DFT results

Compound & Space group & Case & Method & Remark & Surface energy σ [J m-2] \\
\hline
RhNi$_{2}$Te$_{6}$ (rhodium nickel telluride) & P-31m, #162 & (11-20) face, slab thickness = 10.1 Å & optPBE-vdW & doubtful: it includes the strain energy of another functional's geometry & 0.6 \\